Within WC, In$_5$GaAs$_2$P$_2$Sb$_2$ in C2 (remark: doubtful: it includes the strain energy of another functional's geometry) is found to have an enthalpy of mixing ΔH$_{mix}$ from the C222 end members In$_5$GaP$_4$Sb$_2$ and In$_5$GaAs$_4$Sb$_2$ of 0.063 meV atom⁻¹.